Calculated properties

lattice diffusion of Ag in fcc Rh / r2SCAN (remark: this method missed its lab check) / E_m(Ag_Rh–V_Rh): 1.83 eV